Calculations on an O atom (bonded to 1 In and 3 Zn; 2.93 Å from the defect) at an O vacancy holding one H (charge -1; as H on metal; the missing O was bonded to 1 In and 3 Zn; nearest metals Zn at 1.5 Å, Zn at 1.8 Å, In at 2.0 Å, Zn at 2.5 Å and Zn at 3.1 Å) in amorphous In-Zn oxide (In:Zn = 1:3) with DFT-r2SCAN (remark: not checked against measurements; a learned potential made the glass; it may ionize in a larger cell; metals trap two of the electrons, and in HSE06 such forms are almost never as stable as charge +1; without the cell's charged background, about 0.2 eV higher per unit of positive charge; with the core hole its sign may differ) yield an initial-state O 1s binding-energy shift (relative to its element's mean in the defect-free film) of -0.15 eV and an initial-state O 1s binding-energy shift (relative to the same atom without the defect) of 0.09 eV.